Simulation summary

rVV10 gives ordered TiS0.5SeTe0.5 (space group P3m1) an incompressibility of 36 GPa. PET-OMAD-S (machine-learned potential) predicts that VCuAl (space group I4mm) has a cell volume per atom of 12.9 Å³/atom. MVS gives HfV2C (space group Cmmm) (lattice parameters set to HfTi2C values) a spin polarization near E_F of 34.56 % and a maximum site-projected spin moment of 0.434 Bohr magnetons. WC gives In2GaAl3As6 (space group P31m) (remark: doubtful: it includes the strain energy of another functional's geometry) a heat of formation of -0.35 eV atom⁻¹. PET-MAD-S 1.6 (machine-learned potential) predicts that W2ZnS4 (space group Fd-3m) has an incompressibility of 130 GPa. GW (G0W0@r2SCAN) gives As4Se3Te3 (space group Cm) (-3% biaxial strain in the (100) plane, other dimensions held) a calculated lowest direct band-gap energy E_dir of 0.647 eV. r2SCAN predicts that BaPbTi3O8 (space group Cm) (remark: doubtful: the cell and its end members may not have kept one structure) has a formation energy referenced to the C2/m phases of Pb2Ti3O8 and Ba2Ti3O8 of -12.96 meV per atom. PBEsol gives ordered BeCd0.25Zn0.75S2 (space group P3m1) a θ_D from elastic constants of 427.1 K. r2SCAN gives NaNbO3 (space group P4mm) an optical absorption threshold at 10 per micron of 3.885 eV, a spectral reflectance at 589 nm of 15.94 %, a refractive index at a wavelength of 589 nm of 2.329, an extinction coefficient k at 589 nm of 0.000, a refractive index at a wavelength of 193 nm of 1.084 and an extinction coefficient k at 193 nm of 1.371. r2SCAN gives YbHgSn (space group P63mc) ((0001) in-plane biaxial strain of -2%) a unit cell dimension a of 4.727 angstrom, a lattice parameter c of 7.806 angstrom, a crystal density of 10.82 g/cm³, an average nearest-neighbor distance ⟨d_NN⟩ of 2.922 angstrom, a minimum first-shell distance around Sn of 2.839 angstrom and a distance from Sn to its farthest first-shell neighbor of 3.520 angstrom. AM05 predicts that ordered Ba0.5Sr0.25Ca0.25 (space group Cmmm) (remark: without LO-TO splitting) has a highest Γ-point phonon frequency of 130 cm⁻¹. DSH predicts that ordered Hg0.2Zn0.8Se0.2Te0.8 (space group Cm) ((001) in-plane biaxial strain of +0.75%) has a calculated lowest direct band-gap energy E_dir of 1.627 eV. LDA predicts that Hf2SnSe6 (space group P-3m1) ((0001) in-plane biaxial strain of +1.5%) has a cell volume per atom of 24.3 Å³/atom. LDA gives PdSnS4 (space group C2/m) a cell volume per atom of 19.1 Å³/atom. PBEsol gives BaMg3Se4 (space group P63/mmc) a cell volume per atom of 23.3 Å³/atom. HSE06+D3 gives Sr2TeBr2 (space group R-3m) (+2.25% axial strain along [0001] at fixed cross-section) a calculated E_gap of 3.71 eV.